First-principles data

| formula | space group | system | method | remark | result | lab value |
|---|---|---|---|---|---|---|
| HfSiC2 | #186 | at 5 GPa | DFT-PBEsol | doubtful | average high-frequency dielectric constant 13.04; n_∞ (orientational average) 3.611 | - |
| SnCuAg2 | #25 | - | DFT-PBE | - | electronic density of states near the Fermi level (within about 0.2 eV) 0.276 states/eV per atom | - |
| ordered GeS1.25Se0.75 | #6 | - | DFT (r2SCAN) | doubtful: so small a gap may close between the k-points | calculated band gap E_g 0.09 eV | - |
| FeNi | #129 | (110) in-plane biaxial strain of +2% | DFT-PBE | - | (110) out-of-plane strain -3.101 % | - |
| GaInSSe | - | sheet, ε_biax = +1.5% in plane | DFT-PBE | doubtful | electron affinity 4.89 eV | - |
| MgZn6O7 | Cm | +1.5% biaxial strain in the (001) plane | DFT-PBE | - | calculated band gap E_g 0.87 eV | - |
| Tl | #194 | - | DFT-PBEsol | - | electronic density of states near the Fermi level (within about 0.2 eV) 0.410 states/eV per atom; free-carrier plasma energy averaged over all directions 7.750 eV; Drude plasma frequency for light polarized in the basal plane 7.247 eV; c-axis unscreened plasma energy 8.667 eV; ⟨ρλ⟩ (orientational average) 10.87 10⁻¹⁶ Ω m²; basal-plane ρλ 12.44 10⁻¹⁶ Ω m² | - |
| SnInCdAu2 | #187 | - | DFT-PBEsol | - | atomic volume 22.5 Å³ per atom | - |
| NbS2 | - | sheet, at the lattice parameters of VS2 | DFT-PBE | - | work function 5.94 eV | - |
| InTiLa2O6 | #148 | - | DFT-PBEsol | - | magnetic moment 0.10 Bohr magnetons per atom | - |
| Mg2GeO4 | #164 | - | PBE0 | - | calculated band gap E_g 6.06 eV | Mg2GeO4 (spinel, Fd-3m): optical gap 5.1 eV (film, spectroscopic ellipsometry) |
| Ni6Ge2P | #189 | at 2 GPa | DFT-PBEsol | - | electronic density of states near the Fermi level (within about 0.2 eV) 0.223 states/eV per atom | - |